Computed values

At the r²SCAN+U level, the neutral O vacancy in NiLiSi2O6 pyroxene (space group P21/c) (oxygen-rich environment) shows a formation enthalpy of 0.0 eV.
At the r2SCAN level, Be2Ni4Ta3Si2 (space group Immm) shows an atomic volume of 12 Å3/atom.
According to HSE06, marcasite-type ruthenium diarsenide (space group Pnnm) has a formation energy per atom of -0.6 eV/atom.
According to r²SCAN+rVV10, nitrosyl fluoride (NOF) (space group P212121) has a modulus of rigidity of 7 GPa and a Young's modulus of 16 GPa.
According to r²SCAN+U, NiTeO3 (space group P6322) has an atomic volume of 15 Å3/atom.
At the PBEsol level, magnesium niobate (MgNb2O6) (space group C2/m) shows a modulus of rigidity of 47 GPa and a Young's modulus of 123 GPa.
At the r2SCAN level, Tc2Th (space group P63/mmc) shows a modulus of rigidity of 13 GPa and a Young's modulus of 37 GPa.
At the r2SCAN level, Nb2Ta5Ge4C4 (space group P2/m) shows a D_calc of 11.14 g/cm^3, an energy above the lowest-energy combination of other phases of 77 meV per atom, a cohesion energy of 7.03 eV/atom and a N(E_F) of 0.38 per eV per atom.
According to r²SCAN+rVV10, PtRbCs3Te (space group Pmn21) has a computed E_g of 2.0 eV.
According to r²SCAN+rVV10, NH4Mo5S10·2NH3 (space group Pm) (remark: the magnetic order is undecided) has a net magnetization of 0.0 μ_B/atom.
At the r²SCAN+rVV10 level, a (0001)-oriented Rh2AgO4 surface (space group R-3m) shows a surface formation energy of 0.3 J m⁻².
At the r2SCAN level, a (10-10)-oriented AlBeCaPN4 surface (space group P31) shows a surface formation energy of 2.1 J m⁻².